{"compound": "Sr13Mg2", "space_group": "P-1, No. 2", "method": "r²SCAN", "ΔHf [eV atom⁻¹]": 0.01}
{"compound": "potassium iron(II) fluoride", "space_group": "Cmmm, No. 65", "method": "HSE06", "theoretical band gap [eV]": 3.85}
{"compound": "Sr4Cu3In", "space_group": "Pmm2, No. 25", "method": "r²SCAN", "ρλ along the worst axis [×10⁻¹⁶ Ω m²]": 38.7}
{"compound": "RuPd7", "space_group": "Fm-3m, No. 225", "method": "r²SCAN", "bulk modulus B0 [GPa]": 185}
{"compound": "Cr3Sn2Se8", "space_group": "C2/m", "method": "r²SCAN", "volume dependence of the magnetic moment, ∂ln m/∂ln V": 0.31, "hydrostatic bulk modulus [GPa]": 41.0}
{"compound": "CsNp(PO4)2", "space_group": "P-3, No. 147", "method": "r²SCAN shifted to the HSE06 gap", "energy at which direct absorption first reaches 1 per micrometre [eV]": 3.12, "theoretical blueshift of the absorption onset from the bandgap [eV]": 0.04, "energy at which direct absorption first reaches 10 per micrometre [eV]": 3.92, "α at 589 nm (direct transitions only) [per μm]": 0.00, "theoretical maximum power conversion efficiency of a 0.5 μm thick solar cell from direct absorption [%]": 1.6}
{"compound": "CaY2Si2S8", "space_group": "Cc, No. 9", "method": "HSE06", "theoretical band gap [eV]": 3.75}
{"compound": "Zr6CO", "space_group": "R32, No. 155", "method": "r²SCAN", "DOS(EF) [per eV per atom]": 0.87}
{"compound": "Ti2NbAs2", "space_group": "P4/mbm", "method": "r²SCAN", "nearest-neighbour Ti–As distance [Å]": 2.61, "nearest-neighbour Nb–As distance [Å]": 2.63}
{"compound": "Cu(IO3)2·2H2O", "space_group": "P21/c, No. 14", "method": "r²SCAN+rVV10", "average Bader volume per Cu atom [Å³]": 9.4, "average Bader volume per H atom [Å³]": 1.4, "average Bader volume per I atom [Å³]": 16.5, "average Bader volume per O atom [Å³]": 15.1}
{"compound": "Na3DyY2S6", "space_group": "C2/m, No. 12", "method": "r²SCAN", "average volume per atom [Å³ per atom]": 22.6}
{"compound": "NiRhCu", "space_group": "P3m1, No. 156", "method": "r²SCAN", "volume magnetization μ0M [T]": 0.41, "Fermi-level spin polarization [%]": -40}
{"compound": "K2MnGeTe4", "space_group": "I-42m, No. 121", "method": "r²SCAN+rVV10", "Mn quadrupolar coupling constant CQ (absolute value) [MHz]": 14.3, "Mn NQR frequency ν_NQR (highest line) [MHz]": 4.28, "Vzz(Ge) [×10²¹ V/m²]": -0.039, "Ge quadrupolar asymmetry parameter ηQ": 0.10, "Ge quadrupolar coupling constant CQ (absolute value) [MHz]": 0.184, "Ge NQR frequency ν_NQR (highest line) [MHz]": 0.031}
{"compound": "KBr4", "space_group": "P-1", "method": "r²SCAN+rVV10", "electron density-of-states effective mass [mₑ]": 2.1, "NC (300 K) [per cm³]": 7.4e+19, "energy distance from the lowest conduction band to the next [eV]": 0.18, "valence-band hole effective mass [mₑ]": 1.8, "hole density-of-states effective mass [mₑ]": 4.1, "valence-band effective DOS at 300 K [per cm³]": 2.1e+20}
{"compound": "KAc2AlO5", "space_group": "I4/mcm, No. 140", "method": "r²SCAN", "energy separation ΔE to the next valence band [eV]": 0.00}
{"compound": "Ca2ScTaN4", "space_group": "P2/m", "method": "r²SCAN", "nearest-neighbour Ta–N distance [Å]": 2.11, "nearest-neighbour Sc–N distance [Å]": 2.24, "nearest-neighbour Ca–N distance [Å]": 2.40}
{"compound": "Mn2FePt9", "space_group": "P4/mmm, No. 123", "method": "r²SCAN", "remark": "metallic, and in good metals electrons carry most of the heat", "B/G": 2.53, "longitudinal sound velocity [km/s]": 4.48, "vt [km/s]": 2.28, "vm [km/s]": 2.55, "Debye characteristic temperature [K]": 309, "minimal lattice thermal conductivity (k_min) [W m⁻¹ K⁻¹]": 0.83}
{"compound": "Co2NiAl", "space_group": "I-4m2, No. 119", "method": "r²SCAN", "nearest-neighbour Co–Al distance [Å]": 2.46, "shortest Co–Co distance [Å]": 2.46, "nearest-neighbour Co–Ni distance [Å]": 2.46}
{"compound": "Sc2Pd3Si5", "space_group": "Ibam, No. 72", "method": "r²SCAN", "ΔHf [eV atom⁻¹]": -0.67}
{"compound": "CaFeSn(PO4)3", "space_group": "R3c", "method": "r²SCAN+U", "total magnetic moment per atom [μ_B/atom]": 0.00}
{"compound": "WFe2Ni2", "space_group": "C2/m, No. 12", "method": "r²SCAN", "magnitude of the W spin magnetic moment with spin-orbit coupling [μ_B]": 0.48, "magnitude of the Fe spin magnetic moment with spin-orbit coupling [μ_B]": 2.66, "magnitude of the Ni spin magnetic moment with spin-orbit coupling [μ_B]": 0.37, "net μ_spin (SOC) [μB per formula unit]": 5.23}
{"compound": "NbSi", "space_group": "Cmcm, No. 63", "method": "r²SCAN", "absorptive part of the interband relative permittivity at 0.5 eV": 31, "absorptive part of the interband relative permittivity at 0.75 eV": 21, "absorptive part of the interband relative permittivity at 1 eV": 30, "absorptive part of the interband relative permittivity at 1.25 eV": 27, "absorptive part of the interband relative permittivity at 1.5 eV": 21, "absorptive part of the interband relative permittivity at 2 eV": 20}
{"compound": "Sr2GdWO6", "space_group": "C2/m, No. 12", "method": "r²SCAN+U", "separation of the two highest valence bands in the VBM spin channel [eV]": 2.24}
{"compound": "Ca3RhCu", "space_group": "Pmmn", "method": "r²SCAN", "Ca 3d contribution to N(EF) in states per eV per Ca atom": 0.29, "Rh 4d contribution to N(EF) in states per eV per Rh atom": 0.30, "Cu 3d contribution to N(EF) in states per eV per Cu atom": 0.080}
{"compound": "Na5SbS4Br2", "space_group": "Amm2, No. 38", "method": "r²SCAN+rVV10", "average volume per atom [Å³ per atom]": 26.6}
{"compound": "SrBiPtO6", "space_group": "P312, No. 149", "method": "r²SCAN", "nearest-neighbour Pt–O distance [Å]": 1.97, "nearest-neighbour Bi–O distance [Å]": 2.13, "nearest-neighbour Sr–O distance [Å]": 2.52}
{"compound": "WRu2Be", "space_group": "Fm-3m, No. 225", "method": "r²SCAN", "Re(ε) at 633 nm": 33, "dielectric loss factor ε″ at 633 nm wavelength": 25}
{"compound": "ordered ZnGe0.5Si0.5N2", "space_group": "I-42m, No. 121", "method": "r²SCAN", "bulk modulus B0 [GPa]": 206}
{"compound": "Zr3ZnN", "space_group": "Pm-3m, No. 221", "method": "r²SCAN", "remark": "metallic, and in good metals electrons carry most of the heat", "B/G": 1.97, "longitudinal sound velocity [km/s]": 6.11, "vt [km/s]": 3.36, "vm [km/s]": 3.75, "Debye characteristic temperature [K]": 431, "minimal lattice thermal conductivity (k_min) [W m⁻¹ K⁻¹]": 1.1}
{"compound": "CuNi2Ti3(PO4)6", "space_group": "P1, No. 1", "method": "r²SCAN+U", "average Bader volume per Cu atom [Å³]": 8.6, "average Bader volume per Ni atom [Å³]": 10.3, "average Bader volume per Ti atom [Å³]": 6.8, "average Bader volume per P atom [Å³]": 2.8, "average Bader volume per O atom [Å³]": 14.9}
{"compound": "In3Se", "space_group": "Imm2, No. 44", "method": "r²SCAN+rVV10", "Re(ε) at 633 nm": 1.7, "dielectric loss factor ε″ at 633 nm wavelength": 23}
{"compound": "V5W5Si6", "space_group": "Cm", "method": "r²SCAN", "shortest Si–Si distance [Å]": 2.43, "nearest-neighbour V–Si distance [Å]": 2.44, "shortest W–W distance [Å]": 2.45, "nearest-neighbour W–Si distance [Å]": 2.46}